First-principles data

1. molybdenum(2 1 1) surface in Im-3m, without surface reconstruction: LDA on rescaled PBEsol geometries (remark: not checked against measurements) E<sub>vac</sub> − E<sub>F</sub> 4.39 eV [experiment: work function 4.6 eV (bcc, single crystal, (211) face, clean surface, relative to the tip's average work function, probe-hole field emission microscopy)]